DFT results

Compound  Symmetry  Case  Functional  Result
NiCo₂V₃Si₃  #156  +1.6% uniaxial strain along [1-100], other dimensions held  PBE  net magnetic moment μ 0.10 Bohr magnetons per atom
GaSc₃N₄  #47  -  rev-vdW-DF2  calculated Eg^dir 0.484 eV
Mg5S4Se  R3m  -  PBEsol  formation energy from the elements -1.37 eV per atom
Ca₃F₂Br₄  #139  -  HSE06@PBE  calculated Eg^dir 5.311 eV